Q: What does scalar-relativistic ωB97M-V give for the Al + Ru system (two neutral atoms in free space) (lowest state identified, atoms colliding head-on, vs. initial relative kinetic energy) (remark: not checked against measurements)?
A: The minimum internuclear distance at a collision energy of 1 eV is 1.689 angstrom, the minimum internuclear distance at a collision energy of 3 eV is 1.611 angstrom, the minimum internuclear distance at a collision energy of 10 eV is 1.450 angstrom, the minimum internuclear distance at a collision energy of 30 eV is 1.243 angstrom, the minimum internuclear distance at a collision energy of 100 eV is 0.989 angstrom and the minimum internuclear distance at a collision energy of 300 eV is 0.748 angstrom.

Q: What does HSE06-D3(BJ)//r2SCAN+rVV10 give for the reaction Br* + H* → HBr(g) (recombinative desorption) at two bonded surface atoms (Si-Br and C-H) on otherwise H-saturated 4H-SiC(11-20) (cell cross-section 1.07 nm² parallel to the surface) (remark: not checked against measurements)?
A: The reaction energy including product desorption is 4.17 eV, the reaction energy to the adsorbed products, before desorption is 3.70 eV and the energy required to desorb the gaseous product is 0.47 eV.

Q: What does transition-state theory on rev-vdW-DF2//r2SCAN+rVV10 give for the reaction RuCp2 → C10H9Ru* + H* (by C-H scission; RuCp2 = bis(cyclopentadienyl)ruthenium) at a full inhibitor layer of butylphosphonic acid (bound by BuPO3H2 → PC4H10O3* + ½ H2; 5.4 per nm²) on clean Cu(111) (1.48 nm² supercell, gas pressure 10 Pa) (remark: not checked against measurements; a surface atom is drawn up, over an unknown barrier; an inhibitor lifts off the surface, over an unknown barrier; from a constrained structure, not a true saddle; includes a rearrangement of the surface; the inhibitors move aside, over an unknown barrier; with estimated vibrations)?
A: The Arrhenius activation energy of the surface reaction starting from the adsorbed state at 250 °C is 3.64 eV, the log10 of the forward rate constant from the adsorbed state (s⁻¹) at 250 °C is -22.3 and the log10 of the reactive uptake coefficient at 250 °C is -36.0.

Task: estimate the rev-vdW-DF2//r2SCAN+rVV10 result for the reaction O-H* + Hf(MeCp)2Me(OMe) → O-Hf(MeCp)2(OMe)* + CH4 (Hf(MeCp)2Me(OMe) = methoxo(methyl)bis(methylcyclopentadienyl)hafnium) at a full inhibitor layer of (dimethylamino)trimethylsilane (bound by SiMe3(NMe2) + H* → SiC3H9* + C2H7N; 2.5 per nm²) on amorphous HfO2 with 6.7×10¹⁴ OH/cm² (cell footprint 1.19 nm²) (remark: not checked against measurements; a surface atom is drawn up, over an unknown barrier; one patch of a glass that a learned potential made).
Answer: ΔE, separated reactants → adsorbed products -0.13 eV and reaction energy between isolated reactants and isolated products -0.41 eV

Q: What does r2SCAN meta-GGA give for an H atom (neighbours In at 1.73 Å (which has 4 O), Zn at 1.88 Å (3 O); nearest O at 2.44 and 2.50 Å) at an O vacancy holding two H (charge 0; as two H on metals; the missing O was bonded to 1 In and 3 Zn; nearest metals Zn at 1.8 Å, In at 2.1 Å, Zn at 2.1 Å, Zn at 2.6 Å and Zn at 3.5 Å) in non-crystalline In–Ga–Zn oxide with [In]:[Ga]:[Zn] = 1:1:2 (remark: such values missed their lab check, which had only other elements; a learned potential made the glass)?
A: The NQCC C_Q for ²H is 0.060 MHz and the asymmetry η_Q of the quadrupole coupling tensor is 0.34.

Task: estimate the rev-vdW-DF2 result for adsorbed O2 on Rh(111) with preadsorbed O at 6.0 atoms/nm² (1.01 nm² of surface per periodic cell).
Answer: q_Bader(ads) -0.61 e, adsorption-induced work function change 0.19 eV and harmonic ν_max of the adsorbate 791 cm^-1

Task: estimate the optB88-vdW//r2SCAN+rVV10 result for the reaction HfCp(NMe2)3 → C11H22HfN3* + H* (by C-H scission; HfCp(NMe2)3 = (cyclopentadienyl)tris(dimethylamido)hafnium) at a full inhibitor layer of benzaldehyde (bound by benzaldehyde → C7H5O* + ½ H2; 2.5 per nm²) on clean Ru(0001) (cell footprint 1.57 nm²) (remark: not checked against measurements).
Answer: transition-state energy relative to the separated reactants 0.17 eV, energy barrier with respect to the adsorbed state 1.35 eV and TS energy on the inhibited surface relative to that on the uninhibited surface, each at its best site 2.35 eV

Task: estimate the r2SCAN-D4//ωB97X-D3(BJ) result for the gas-phase dissociative ionization e⁻ + SnMe2Et → SnMeEt + CH3⁺ + 2 e⁻ (remark: not checked against measurements).
Answer: thermochemical onset at 0 K 11.78 eV

Task: estimate the RPBE//rev-vdW-DF2 result for the reaction Ir(C2H4)2(Cp)* + H* → Ir(C2H4)2* + CpH* on Si-terminated IrSi(011) (axes b < a < c) (remark: this method puts whole depositions too far uphill; an adsorbed state has a lower form, perhaps behind a barrier).
Answer: ΔE of reaction with adsorbates at infinite separation -2.08 eV

Q: What does r2SCAN+rVV10 give for rock salt Al0.67Sc0.33N with Y on 4.17% of the cation sites (stress-free, one quasi-random Al30Sc16Y2N48 cell) (remark: not checked against measurements)?
A: The unit-cell dimension a is 4.257 angstrom.

Q: What does DFT (PBEsol) give for RP Ca2TiO4 (stress-free, space group Pbca) (remark: not checked against measurements)?
A: The min. optical phonon freq. at Γ (28 atoms/cell, no NAC) is 91 cm^-1 and the highest zone-centre optical phonon frequency in the 28-atom cell without LO-TO splitting is 791 cm^-1.

Task: estimate the PBE0-D3(BJ)//ωB97X-D3(BJ) result for the gas-phase protolysis Si(CH3)3(N(CH3)2) + HCOOH → Si(CH3)3(OCHO) + HN(CH3)2 (remark: the same calculation in ωB97M-V missed its lab check on activation energies).
Answer: activation enthalpy at 298 K relative to the separated reactants on the singlet surface 7.7 kJ mol⁻¹